Calculated properties

crystal; space group; functional; remark; density of states within about 0.2 eV of the Fermi energy [states/eV per atom]
In2Au4SbBi; Fmmm; AM05; doubtful: it relaxed to a cell whose proportions differ from the given one's by over 8%; 0.393